Ga2AlAs3 (P3m1), (11-20) surface, 4.1 Å film / DFT (PBE) / calculated band gap: 1.7 eV
Ta2C, (10-10) film, about 8 Å thick, with V for the outermost Ta / DFT (PBEsol) / work function: 3.4 eV
molybdenum cobalt boride MoCo<sub>2</sub>B<sub>4</sub> (Immm), (100) slab, 6.0 Å film / DFT (PBE) / surface energy: 3.0 J/m2
gamma-molybdenum monocarbide, (11-20) slab, 7.3 Å film / PET-OMAD-S (machine-learned potential) / surface energy: 3.6 J/m2
manganese antimonide (P6<sub>3</sub>/mmc), (11-20) slab, 8.0 Å film / rev-vdW-DF2 / net magnetic moment: 1.6 μB/atom
Ga<sub>2</sub>Al<sub>3</sub>As<sub>3</sub>Sb<sub>2</sub> (Cm), (010) slab, 8.4 Å film / DFT (PBE) / mean distance to the nearest neighbour: 2.513 Å / distance between the film's outermost nuclei: 7.204 Å / shortest distance between two atoms: 2.457 Å
mercury zinc selenide HgZnSe<sub>2</sub> (P3m1), (11-20) slab, 4.1 Å film / DFT (r2SCAN) / calculated band gap: 2.3 eV
cryolite-type Na<sub>3</sub>ScCl<sub>6</sub>, (010) slab, 3.6 Å film / DFT (r2SCAN) / electron affinity: 4.3 eV
hafnium niobium titanium oxide HfNbTi<sub>2</sub>O<sub>8</sub> (P1), neutral interstitial Ti, 36-atom cell, from the pure elements / DFT (LDA) (remark: doubtful: it includes the strain energy of another functional's geometry) / formation energy: -0.2 eV
titanium ruthenium germanide TiRuGe, (001) thin film, about 12 Å thick (on the ordered crystal's own axes) / DFT (PBE) / density of states within about 0.2 eV of the Fermi level: 0.468 states/eV per atom
fluorite-type CoSi2 (Fm-3m), (110) surface, 3.8 Å film / rev-vdW-DF2 / work function: 5.0 eV; vs observed: CoSi2 (Fm-3m): work function = 4.4 eV (approximate mid-value of reported values)
hafnium tin oxide HfSnO<sub>4</sub> (I4<sub>1</sub>md), (110) slab, 4.8 Å film / DFT (r2SCAN) / surface energy: 1.5 J/m2
delafossite copper indium oxide (R-3m), (11-20) slab, 10.1 Å film / DFT (PBE) / surface energy: 0.8 J/m2
strontium aluminum silicide SrAlSi (P-6m2), Bi replacing Si, 1 in 8 / DFT (PBE) / density of states within about 0.4 eV of the Fermi level: 0.399 states/eV per atom
SnSiO<sub>4</sub> (Cmmm), (010) slab, 6.4 Å film / PBE+D3(BJ) / calculated smallest direct gap: 1.716 eV
BaScAlB2O7 (R3) / DFT (PBE) / transverse speed of sound in a polycrystal: 2.758 km/s / elastic Debye temperature: 363.6 K